Computed values

CHC_ads → C2_ads + H_ads on aluminum-terminated NiAl(100) by r2SCAN+rVV10//rev-vdW-DF2 (remark: not checked against measurements) => reaction energy for separately adsorbed reactants and products 0.24 eV
the reaction SiBrN(CH3)2* → N(CH3)2* + SiBr* on Mo/Si-terminated tetragonal MoSi2(110) by harmonic transition-state theory on rev-vdW-DF2 (remark: this method missed its lab check on barriers) => base-10 logarithm of the forward reaction rate constant in s⁻¹ at 200 °C 4.6, base-10 logarithm of the forward reaction rate constant in s⁻¹ at 300 °C 6.2, base-10 logarithm of the forward reaction rate constant in s⁻¹ at 400 °C 7.3, log10(k_rev/s⁻¹) at 300 °C, per site at unit coverages 6.4
interstitial O near the interface of SiO2 on 4H-SiC(11-20), 0.8 Å into the amorphous SiO2 from interface 1, bonded to 2 Si at charge +1, bonded to 2 Si at charge -2 by HSE06 (remark: one site in one model; its rebonding leaves an atom further out short of a bond; the defect moves or rebonds away from this site; its depth differs with its charge; this method missed its lab check) => 0/-1 trap level above the valence band edge of 4H-SiC 0.67 eV, EC − ε(0/-1) of 4H-SiC 2.47 eV, (0/-1) charge transition level above the VBM of amorphous SiO2 2.97 eV, trap level (0/-1) below EC of a-SiO2 4.50 eV
amorphous silicon oxycarbide with 9% C and no H (modelled as Si42C10O64), reaction Si-O + HBr → Si-Br + H-O of one molecule with one Si-O bond, at one 1.65 Å bond picked for a low transition state, with the attacked Si bonded to 3 O and 1 C, and the leaving O to 2 Si at an angle of 92° to the bond, at the transition state by r2SCAN+rVV10 (remark: the glass is a bond-switching model; the highest of 2 saddles) => QTAIM charge of the attacked Si center 3.11 e, q_Bader(leaving O) -1.56 e, Bader effective charge of the Br atom originating from the molecule -0.62 e, AIM charge on the hydrogen atom being transferred 0.59 e
monoclinic HfO2, N_O–N_O center, O sites: CN = 3 to Hf, d_avg = 2.08 Å, and CN = 3 to Hf, d_avg = 2.08 Å, M = 2 μB (q = +2), 1 μB (q = +1) by HSE06 (remark: the spin is unsure; the host also self-traps holes; such energies were too low in their lab check) => classical (Franck-Condon) emission energy for radiative hole capture at charge +1 1.24 eV, Franck-Condon photoionization energy for hole release from charge +2 3.76 eV
m-ZrO2, Ge_Zr defect, direction-averaged, at a neutral defect density of 1e20 cm^-3 by r2SCAN + T-matrix and Boltzmann transport (remark: this method missed its lab check; the host's anharmonic force constants fit less well than usual) => phonon thermal conductivity at 200 K 14.1 W/mK, phonon thermal conductivity at 400 K 7.28 W/mK, phonon thermal conductivity at 600 K 5.15 W/mK
a-In–Ga–Zn–O with cation ratio In:Ga:Zn = 1:3:6, O atom (neighbours Zn at 1.95 Å (which has 4 O), Zn at 1.97 Å (4 O), In at 2.14 Å (5 O), In at 2.28 Å (4 O); 3.15 Å from the defect) at an O vacancy (charge 0; the missing O was bonded to 3 In and 1 Zn; nearest metals In at 2.0 Å, Zn at 2.4 Å, In at 2.5 Å, In at 2.5 Å and In at 3.0 Å) by HSE06 on r2SCAN geometries (remark: such values missed their lab check; a learned potential made the glass; it may ionize in a larger cell) => oxygen-17 quadrupolar coupling C_Q 2.26 MHz, quadrupole asymmetry parameter η 0.29
sublimation Na3(C7H18NSi)3(s) → Na3(C7H18NSi)3(g) (C7H18NSi has SMILES CC(C)(C)[N-][Si](C)(C)C), molecular crystal in P-1 with Z = 2 in the primitive cell, ordered approximant of a disordered structure by r2SCAN+rVV10//rev-vdW-DF2 (remark: the same calculation in rev-vdW-DF2 missed its lab check on differences between like compounds) => electronic sublimation energy (no vibrational corrections) 174.6 kJ/mol, approximate solid-to-gas enthalpy change at 298 K (static energy change − 2RT) 169.6 kJ/mol
adatom-bearing Ni(111), reaction Ni(PF3)* → Ni(PF3)(g) at the added Ni atom (originally bonded to 3 Ni), 1.30 nm² surface cell by RPBE//r2SCAN+rVV10 (remark: not checked against measurements; a state may be metastable) => E_des of the etch product 2.23 eV
gas-phase ion-pair formation e⁻ + Pt(OH)(acac) → Pt(OH)⁺ + acac⁻ + e⁻, acac: acetylacetonato by ωB97M-V//ωB97X-D3(BJ) (remark: not checked against measurements) => 0 K thermochemical threshold energy 9.78 eV
Ru(0001), with a full layer of H in fcc hollows, N atom (in a molecule with no bond to the surface; bonded to 2 C and Si; one of 2 alike) of intact adsorbed SiMe2(NMe2)2, coverage 0.99 per nm² by RPBE ΔSCF on r2SCAN+rVV10 geometries (remark: its lab check passed, but had no case like this; at best metastable, as a reacted form is lower; the hole is probably overscreened in this small cell) => N 1s BE (vs. EF, one-point calibration to experiment) 398.18 eV
rock-salt ZnO supercell with 4 of its 16 Zn atoms replaced by Be, one SQS supercell, lattice and ions fully relaxed by r2SCAN+rVV10 (remark: not checked against measurements; the rock-salt cell is probably only metastable; the rock-salt cell is far from its ideal form; functionals give different forms of the rock-salt cell) => energy relative to 0.75 wurtzite ZnO + 0.25 wurtzite BeO 386.1 meV per formula unit
beta-Ga2O3, Bi_Ga defect, oct. Ga site, charge state 0 by r²SCAN => Bi off-site displacement Δr 0.17 Å
NbB2 in P6/mmm, hexagonal, diffusion of interstitial Be by r²SCAN => magnetic moment of Be in the lowest-energy state 0 μB, relaxation volume in the lowest-energy state 12.9 Å3, closest Be-B contact in the lowest-energy structure 1.89 Å
Gd-doped m-Hf0.5Zr0.5O2 (P21/c), 6.25 cat% Gd, with 1.56% compensating O vacancies, on a (001) polar-phase template at +2% epitaxial strain, in its own energetically favored orientation, one Hf15Zr15Gd2O63 quasirandom configuration by r2SCAN+rVV10 (remark: not checked against measurements) => energy relative to the polar orthorhombic Pca2_1 film -56.6 meV per formula unit
amorphous ternary oxide containing indium and gallium in a mole ratio of 1 to 1, Ga atom (bonded to 5 O at 1.84 to 2.04 Å), melt-quench model no. 7, without defects by r2SCAN with semicore states (remark: such values missed their lab check; a learned potential made the glass) => ⁷¹Ga quadrupole coupling C_Q (eQV_zz/h) 7.7 MHz
tetragonal SrTiO3(001) surface with SrO termination, bare to begin with, plus 7.4 adsorbed HF per nm², 1.21 nm² surface cell by r2SCAN+rVV10 (remark: a rebuilt layer, which a real surface needn't reach) => initial mean Bader charge on lifted surface Sr with 4 bonds to added F 1.61 e, post-modification mean Bader charge, lifted surface Sr bonded to 4 added F 1.72 e
MoO2Cl2 adsorbed on Mo(321) precovered with 7.2 Cl per nm², 1.11 nm² cell by RPBE//rev-vdW-DF2 (remark: the same calculation in rev-vdW-DF2 missed its lab check on clean surfaces; the layer rearranges into a higher form than its reference, and a lower one may exist) => adsorption energy (negative values indicate binding) -0.41 eV
the reaction Zn(C2H5)2* → Zn(C2H5)* + C2H5* on Ir(111) precovered with 3.1 acac per nm², 1.61 nm² cell, acac: acetylacetonate by harmonic transition-state theory on optB88-vdW//rev-vdW-DF2 (remark: the same calculation in rev-vdW-DF2 missed its lab check on clean surfaces' barriers; it may split as it lands; the layer has a lower arrangement that the search missed; the layer rearranges into a higher form than its reference, and a lower one may exist; the search may have missed a lower arrangement of the layer; getting through the layer probably has a higher barrier; may be too fast, as any rise to the separated fragments isn't counted) => base-10 logarithm of the forward reaction rate constant in s⁻¹ at 200 °C 3.9, base-10 logarithm of the forward reaction rate constant in s⁻¹ at 300 °C 5.0, base-10 logarithm of the forward reaction rate constant in s⁻¹ at 400 °C 5.8
SrZrO3 perovskite (1 Al replacing Zr, 1 H interstitial, 8-f.u. cell), lowest-energy configuration found, zero stress, space group P1, pseudocubic axes with a ≤ b ≤ c by PBEsol on r2SCAN+rVV10 geometries (remark: not checked against measurements) => average aluminum Born charge along a 3.62 e, mean Born charge of aluminum in the b direction 3.63 e, ⟨Z*cc⟩ of Al 3.67 e, average oxygen Born charge along a -2.75 e, mean Born charge of oxygen in the b direction -2.60 e, ⟨Z*cc⟩ of O -2.72 e
La/P co-substituted Pca2₁ Hf0.5Zr0.5O2 (La on 3.12% of cation sites, P on 3.12% of cation sites), unstressed, a single quasi-random Hf15Zr15LaPO64 supercell, uniform P reversal in which polar and spacer layers trade places by PBEsol (remark: not checked against measurements) => energy barrier for polarization reversal 52.6 meV per formula unit, energy of the switched state relative to the initial state, with the dopant sites unchanged 26.7 meV per formula unit, c-axis spontaneous polarization, half the polarization change on switching 48.1 μC/cm2
product complex of the gas-phase protolysis Cu(hfac)(cod) + HCl → Cu(cod)Cl + Hhfac, singlet; Hhfac: hexafluoroacetylacetone (enol), cod: 1,5-cyclooctadiene, hfac: hexafluoroacetylacetonate by PW6B95-D3(BJ)//ωB97X-D3(BJ) (remark: not checked against measurements) => enthalpy relative to the separated reactants at 298 K -26.0 kJ/mol
W in Pm-3n, Hf migration by the vacancy mechanism, on W's site, paired with a vacancy of W by r²SCAN => QB(Hf, TS) from Bader charge analysis 1.21 e, magnetic moment of Hf at the transition state 0 μB, relaxation volume ΔV_rel at the transition state -1.6 Å3, minimum Hf-W distance at the transition state 2.58 Å
amorphous ternary oxide containing indium and gallium in a mole ratio of 2 to 1, O atom (neighbours In at 2.06 Å (which has 4 O), In at 2.06 Å (5 O), In at 2.12 Å (6 O)), melt-quench model no. 7, without defects, 1 eV smearing, energy calibration from the experimental ZnO peak position by LAK with a full core hole on r2SCAN geometries (remark: not checked against measurements; a learned potential made the glass) => O K-edge XAS peak cross-section (1st of 4 peaks) 0.95 Mb, oxygen K-edge photoabsorption cross section at peak 2 of 4 0.67 Mb, O K-edge absorption cross section at the 3rd of 4 peaks 0.77 Mb, O K-edge absorption cross section at the 4th of 4 peaks 0.45 Mb